Calculated properties

| Formula | Symmetry | Functional | Mean Bader charge on lanthanum atoms [e] | Mean Bader charge on gold atoms [e] | Mean Bader charge on tin atoms [e] |
|---|---|---|---|---|---|
| monoclinic LaAu2Sn3 | C2/m | r2SCAN | 1.51 | -1.06 | 0.20 |